Er2MnB4 [Ibam] was studied in GGA-PBE, where its formation energy per atom equals 0.03 eV per atom.